formula	space group	system	method	remark	result
Ti2AlN	P63/mmc	C migration by the interstitial mechanism, at rest C takes a site of N and pushes that atom out, in the fastest direction, within the (001) plane, under 1 bar each of CH4 and H2, as if the solution stayed dilute and no compound formed	PBEsol + harmonic transition-state theory on rescaled r²SCAN geometries and vibrations	not checked against measurements; the lowest interstitial has a host atom off its site, which may take a high barrier to reach; in the undisturbed crystal it would dissolve less, bind to vacancies more strongly and perhaps move faster; reaching this path from the most stable site may cost more	log10 permeability in atoms/(m·s) at 100 °C -17.5; log10 permeability in atoms/(m·s) at 400 °C 2.6
TaN	P-6m2	S migration by the interstitial mechanism, at rest S takes a site of N and pushes that atom out, in the fastest direction, within the (001) plane, under 1 bar each of H2S and H2, as if the solution stayed dilute and no compound formed	r²SCAN+rVV10 + harmonic transition-state theory on rescaled r²SCAN geometries and vibrations	not checked against measurements; the small cell strains the interstitial, raising its energy; the small cell strains the saddle, raising its energy; a lower path may have been missed	log10 permeability in atoms/(m·s) at 100 °C -139.7; log10 permeability in atoms/(m·s) at 400 °C -68.7; log10 permeability in atoms/(m·s) at 800 °C -35.7
molybdenum mononitride (MoN)	Pnma	interstitial sulfur (Sᵢ) diffusion, at rest S takes a site of N and pushes that atom out, in the fastest direction, along [010], under 1 bar each of H2S and H2, as if the solution stayed dilute and no compound formed	RPBE + harmonic transition-state theory on rescaled r²SCAN geometries and vibrations	not checked against measurements; the defect's cell may have distorted, which slightly raises its energy; the small cell strains the interstitial, raising its energy; the barrier along one axis is at rougher settings; a lower path may have been missed	log10 permeability in atoms/(m·s) at 100 °C -98.3; log10 permeability in atoms/(m·s) at 400 °C -45.9; log10 permeability in atoms/(m·s) at 800 °C -21.5
Ta2AlC	P63/mmc	B migration by the interstitial mechanism, at rest B takes a site of C and pushes that atom out, in the fastest direction, within the (001) plane, under 1 bar each of B2H6 and H2, as if the solution stayed dilute and no compound formed	RPBE + harmonic transition-state theory on rescaled r²SCAN geometries and vibrations	not checked against measurements; the lowest interstitial has a host atom off its site, which may take a high barrier to reach; in the undisturbed crystal it would dissolve less, bind to vacancies more strongly and perhaps move faster; reaching this path from the most stable site may cost more; beyond the dilute limit, so only a formal value	log10 permeability in atoms/(m·s) at 400 °C 10.8; log10 permeability in atoms/(m·s) at 800 °C 17.1
platinum (Pt)	Fm3̄m	interstitial phosphorus (Pᵢ) diffusion, under 1 bar of P2, as if the solution stayed dilute and no compound formed	PBEsol + harmonic transition-state theory on rescaled r²SCAN geometries and vibrations	not checked against measurements; run without spin, though r2SCAN would give the crystal moments; the small cell strains the saddle, raising its energy	log10 permeability in atoms/(m·s) at 400 °C 10.7; log10 permeability in atoms/(m·s) at 800 °C 13.4
Co	Fm-3m	P migration by the interstitial mechanism, ferromagnetic, under 1 bar each of PH3 and H2, as if the solution stayed dilute and no compound formed	RPBE + harmonic transition-state theory	not checked against measurements	log10 permeability in atoms/(m·s) at 100 °C -8.7; log10 permeability in atoms/(m·s) at 400 °C 5.8; log10 permeability in atoms/(m·s) at 800 °C 12.7
Ti₂CN	I4₁/amd	interstitial fluorine (Fᵢ) diffusion, at rest F takes a site of N and pushes that atom out, in the fastest direction, along [001], under 1 bar each of HF and H2, as if the solution stayed dilute and no compound formed	PBEsol + harmonic transition-state theory on rescaled r²SCAN geometries and vibrations	not checked against measurements; the lowest interstitial has a host atom off its site, which may take a high barrier to reach; in the undisturbed crystal it would dissolve less, bind to vacancies much more strongly and perhaps move faster; reaching this path from the most stable site may cost more	log10 permeability in atoms/(m·s) at 100 °C -68.2; log10 permeability in atoms/(m·s) at 400 °C -30.1; log10 permeability in atoms/(m·s) at 800 °C -12.3
titanium (Ti)	P6₃/mmc	interstitial sulfur (Sᵢ) diffusion, in the fastest direction, within the (001) plane, under 1 bar each of H2S and H2, as if the solution stayed dilute and no compound formed	r²SCAN + harmonic transition-state theory	not checked against measurements; beyond the dilute limit, so only a formal value	log10 permeability in atoms/(m·s) at 100 °C 29.6; log10 permeability in atoms/(m·s) at 400 °C 25.3; log10 permeability in atoms/(m·s) at 800 °C 23.5
palladium (Pd)	Fm3̄m	interstitial fluorine (Fᵢ) diffusion, under 1 bar of F2, as if the solution stayed dilute and no compound formed	r²SCAN+rVV10 + harmonic transition-state theory on rescaled r²SCAN geometries and vibrations	not checked against measurements; run without spin, though r2SCAN would give the crystal moments	log10 permeability in atoms/(m·s) at 100 °C 1.6; log10 permeability in atoms/(m·s) at 400 °C 9.3; log10 permeability in atoms/(m·s) at 800 °C 12.9
TiTaN2	I41/amd	O migration by the interstitial mechanism, on the way O takes a site of N and pushes that atom out, in the fastest direction, along [001], under 1 bar of O2, as if the solution stayed dilute and no compound formed	PBEsol + harmonic transition-state theory on rescaled r²SCAN geometries and vibrations	not checked against measurements; the real crystal is probably full of vacancies, unlike this ideal one; one saddle of the network is mostly a move of host atoms, with an assumed prefactor	log10 permeability in atoms/(m·s) at 100 °C -22.9; log10 permeability in atoms/(m·s) at 400 °C -4.9; log10 permeability in atoms/(m·s) at 800 °C 3.5
ditantalum carbide (Ta₂C)	P3̄m1	interstitial chlorine (Clᵢ) diffusion, at rest Cl takes a site of C and pushes that atom out, in the fastest direction, within the (001) plane, under 1 bar of Cl2, as if the solution stayed dilute and no compound formed	r²SCAN + harmonic transition-state theory	not checked against measurements; the lowest interstitial has a host atom off its site, which may take a high barrier to reach; in the undisturbed crystal it would dissolve less, bind to vacancies more strongly and perhaps move faster; one saddle of the network is mostly a move of host atoms, with an assumed prefactor; one hop wasn't confirmed by a DFT saddle, so a barrier may be higher; reaching this path from the most stable site may cost more	log10 permeability in atoms/(m·s) at 100 °C -78.2; log10 permeability in atoms/(m·s) at 400 °C -35.8; log10 permeability in atoms/(m·s) at 800 °C -16.0